Calculated properties

When Sn3Ge5Pb6 (space group Cm) is calculated with PBEsol, the average DOS within approximately ±0.4 eV of the Fermi level is 0.183 states/eV per atom.
When Ta₂MoAl₈Ni (space group #156) is calculated with r²SCAN, the average DOS within approximately ±0.4 eV of the Fermi level is 0.292 states/eV per atom.
We ran HSE12s on TiFe₆Ge₄Si₂ (space group #191) (remark: doubtful: this method may have relaxed the cell to another structure than the given one) and found that its average DOS within approximately ±0.4 eV of the Fermi level is 0.254 states/eV per atom and its largest atomic spin magnetic moment is 3.213 Bohr magnetons.
We ran PBEsol on BaPdRhGe₂ (space group #22) (at 0.5 gigapascals) and found that its average DOS within approximately ±0.4 eV of the Fermi level is 0.596 states/eV per atom.
We ran rev-vdW-DF2 on LuSe₅ (space group #63) (biaxial ε∥ = +3%, (010) plane) and found that its average DOS within approximately ±0.4 eV of the Fermi level is 0.566 states/eV per atom, its strain energy per atom is 11.90 meV/atom and its average in-plane stress (tensile positive) is 2.115 GPa.
We ran mBEEF on LaMn₂GeSi (space group #107) ((110)-layered antiferromagnetic order) and found that its average DOS within approximately ±0.4 eV of the Fermi level is 0.641 states/eV per atom and its largest atomic spin magnetic moment is 3.287 Bohr magnetons.
We ran r²SCAN on Mo₄Cr₃WMn₄Ga₄ (space group #215) (using the Mo₄Cr₃WMn₄Al₄ cell parameters) (remark: doubtful) and found that its average DOS within approximately ±0.4 eV of the Fermi level is 0.626 states/eV per atom, its electron spin polarization in an energy window around EF is 24.02 % and its largest atomic spin magnetic moment is 3.476 Bohr magnetons.
We ran r²SCAN on Ti₁₀Mn₈FeNi (space group #139) (remark: doubtful: the cells may be in different spin or electronic states, so their differences needn't come from the stated change) and found that its average DOS within approximately ±0.4 eV of the Fermi level is 1.061 states/eV per atom.
When In3HfRh8 (space group P3m1) (on the lattice of Cd3HfRh8) is calculated with PBEsol, the average DOS within approximately ±0.4 eV of the Fermi level is 0.876 states/eV per atom.
We ran rSCAN on Pd3Te8 (space group R-3) (+1.6% uniaxial strain along [0001]) and found that its average DOS within approximately ±0.4 eV of the Fermi level is 0.513 states/eV per atom.
When HgScAu (space group #189) is calculated with HISS, the average DOS within approximately ±0.4 eV of the Fermi level is 0.508 states/eV per atom, the GH is 39.68 GPa, the aggregate Young's modulus Y (VRH) is 105.6 GPa, the elastic modulus C11 is 180.7 GPa, the elastic modulus C12 is 97.14 GPa and the elastic modulus C13 is 74.95 GPa.
We ran vdW-DF2 on FeCo₄Pt₆Ni (space group #25) and found that its average DOS within approximately ±0.4 eV of the Fermi level is 1.209 states/eV per atom, its electron spin polarization in an energy window around EF is -38.85 % and its largest atomic spin magnetic moment is 2.750 Bohr magnetons.
When ScB₂N₃ (space group #187) is calculated with rVV10, the average DOS within approximately ±0.4 eV of the Fermi level is 0.477 states/eV per atom.
When Y₄RuNi₃ (space group #139) (under biaxial strain of +1.5% in the (001) plane, other dimensions fixed) is calculated with PBEsol, the average DOS within approximately ±0.4 eV of the Fermi level is 0.629 states/eV per atom, the strain energy per atom is 5.809 meV/atom and the average in-plane stress (tensile positive) is 3.276 GPa.
When TaWNb₂Si₄Sb₄ (space group #107) is calculated with vdW-DF2, the average DOS within approximately ±0.4 eV of the Fermi level is 0.426 states/eV per atom.
We ran r²SCAN on Ga₃B₄N₆As (space group #160) and found that its average DOS within approximately ±0.4 eV of the Fermi level is 0.034 states/eV per atom.
We ran WC on BaCd2 (space group Imma) and found that its average DOS within approximately ±0.4 eV of the Fermi level is 0.802 states/eV per atom.
We ran PBEsol on LuSc5Se4S4 (space group P-1) and found that its average DOS within approximately ±0.4 eV of the Fermi level is 0.290 states/eV per atom.
When U₄Te₃O₄ (space group #139) is calculated with r²SCAN (remark: doubtful), the average DOS within approximately ±0.4 eV of the Fermi level is 0.856 states/eV per atom and the electron spin polarization in an energy window around EF is 98.84 %.
When H₄FeO₂Br₂ (space group #12) (moments aligned ↑↑↓↓) is calculated with WC, the average DOS within approximately ±0.4 eV of the Fermi level is 0.308 states/eV per atom, the largest atomic spin magnetic moment is 3.237 Bohr magnetons and the energy difference E − E(ferromagnetic start) is -0.058 meV per Fe atom.
We ran r²SCAN on NiCo₂Al₃ (space group #139) and found that its average DOS within approximately ±0.4 eV of the Fermi level is 0.323 states/eV per atom, its electron spin polarization in an energy window around EF is 33.37 %, its GH is 110.2 GPa, its aggregate Young's modulus Y (VRH) is 273.7 GPa, its elastic modulus C11 is 344.5 GPa and its elastic modulus C12 is 48.16 GPa.
We ran PBEsol on Ba3Cu4Sb4 (space group C2/m) and found that its average DOS within approximately ±0.4 eV of the Fermi level is 0.257 states/eV per atom.
When UPt4B (space group P6/mmm) (+1.5% biaxial strain in the (11-20) plane, other dimensions held) is calculated with PBEsol+SOC, the average DOS within approximately ±0.4 eV of the Fermi level is 1.228 states/eV per atom, the largest atomic spin magnetic moment is 1.791 Bohr magnetons and the highest atom-resolved orbital moment mL in absolute value is 3.153 Bohr magnetons.
We ran r²SCAN on Si₅S₆ (space group #12) and found that its average DOS within approximately ±0.4 eV of the Fermi level is 0.279 states/eV per atom.
We ran HSE06 on Ga₃Al₅N₇As (space group #156) and found that its average DOS within approximately ±0.4 eV of the Fermi level is 0.055 states/eV per atom.
We ran PBEsol on VCoGe (space group #62) (under biaxial strain of +2% in the (100) plane, other dimensions fixed) and found that its average DOS within approximately ±0.4 eV of the Fermi level is 1.014 states/eV per atom, its strain energy per atom is 14.59 meV/atom and its average in-plane stress (tensile positive) is 9.036 GPa.
When Pd₃InSn₂ (space group #191) (P6/mmm chemical order, 60% hetero-pairs) is calculated with r2SCAN-L, the average DOS within approximately ±0.4 eV of the Fermi level is 0.356 states/eV per atom.
We ran HSE06 on Co9AuSn2 (space group P-3m1) and found that its average DOS within approximately ±0.4 eV of the Fermi level is 0.284 states/eV per atom, its electron spin polarization in an energy window around EF is -16.35 % and its largest atomic spin magnetic moment is 2.127 Bohr magnetons.
We ran WC on CoAuAgIn (space group I-4m2) (at 6 GPa) and found that its average DOS within approximately ±0.4 eV of the Fermi level is 0.750 states/eV per atom and its largest atomic spin magnetic moment is 1.115 Bohr magnetons.
When V₈CrMo₃ (space group #12) (biaxial ε∥ = +1%, (100) plane) is calculated with PBEsol, the average DOS within approximately ±0.4 eV of the Fermi level is 1.176 states/eV per atom, the strain energy per atom is 2.508 meV/atom and the average in-plane stress (tensile positive) is 2.647 GPa.
When NiSiP₂ (space group #115) (ordered C222 structure) is calculated with PBEsol, the average DOS within approximately ±0.4 eV of the Fermi level is 0.397 states/eV per atom and the configurational energy (P4̄m2 ordering taken as zero) is -0.016 meV/atom.
When Ni₅Co₂SiGe₃ (space group #156) (under +1.8% shear between [11̄00] and [112̄0]) is calculated with PBEsol, the average DOS within approximately ±0.4 eV of the Fermi level is 0.662 states/eV per atom, the strain energy per atom is 0.735 meV/atom and the shear stress σs is 1.118 GPa.